DFT results

| formula | space group | functional | result |
|---|---|---|---|
| Bi3AlSe6 | Cmc21 | r2SCAN+rVV10 shifted to the HSE06 gap | calculated absorption threshold measured from the band-gap energy 0.41 eV; photon energy at which the direct absorption coefficient reaches 10 μm⁻¹ 2.00 eV; α_direct at λ = 589 nm 25 per μm; photovoltaic efficiency limit of a 0.5 μm film from direct optical transitions 18.8 % |
| I4SnTl2 | Cmmm, no. 65 | r2SCAN+rVV10 shifted to the HSE06 gap | calculated absorption threshold measured from the band-gap energy 0.62 eV; photon energy at which the direct absorption coefficient reaches 10 μm⁻¹ 3.38 eV; α_direct at λ = 589 nm 0.00 per μm; photovoltaic efficiency limit of a 0.5 μm film from direct optical transitions 4.6 % |
| WMoSe2S2 | P3m1 | r2SCAN shifted to the HSE06 gap + SOC | calculated absorption threshold measured from the band-gap energy 1.03 eV; photon energy at which the direct absorption coefficient reaches 10 μm⁻¹ 2.12 eV; α_direct at λ = 589 nm 9.5 per μm; photovoltaic efficiency limit of a 0.5 μm film from direct optical transitions 8.6 % |
| Cs2RbTaPo4 | I-42m | r2SCAN shifted to the HSE06 gap + SOC | calculated absorption threshold measured from the band-gap energy 0.03 eV; photon energy at which the direct absorption coefficient reaches 10 μm⁻¹ 2.07 eV; α_direct at λ = 589 nm 11 per μm; photovoltaic efficiency limit of a 0.5 μm film from direct optical transitions 32.2 % |
| Cl8H2KNp | P-1, no. 2 | r2SCAN+rVV10 shifted to the HSE06 gap | calculated absorption threshold measured from the band-gap energy 0.88 eV; photon energy at which the direct absorption coefficient reaches 10 μm⁻¹ 3.59 eV; α_direct at λ = 589 nm 0.00 per μm; photovoltaic efficiency limit of a 0.5 μm film from direct optical transitions 2.5 % |
| Ca6S5 | C2/m | r2SCAN+rVV10 shifted to the HSE06 gap | calculated absorption threshold measured from the band-gap energy 0.23 eV; photon energy at which the direct absorption coefficient reaches 10 μm⁻¹ 1.84 eV; α_direct at λ = 589 nm 18 per μm; photovoltaic efficiency limit of a 0.5 μm film from direct optical transitions 24.3 % |
| TiTeSe4 | C2/m | r2SCAN+rVV10 shifted to the HSE06 gap | calculated absorption threshold measured from the band-gap energy 0.34 eV; photon energy at which the direct absorption coefficient reaches 10 μm⁻¹ 1.04 eV; photovoltaic efficiency limit of a 0.5 μm film from direct optical transitions 7.8 % |
| In3O8Rb3Ru | R-3m, no. 166 | r2SCAN shifted to the HSE06 gap | calculated absorption threshold measured from the band-gap energy 0.08 eV; photon energy at which the direct absorption coefficient reaches 10 μm⁻¹ 4.17 eV; α_direct at λ = 589 nm 0.82 per μm; photovoltaic efficiency limit of a 0.5 μm film from direct optical transitions 7.4 % |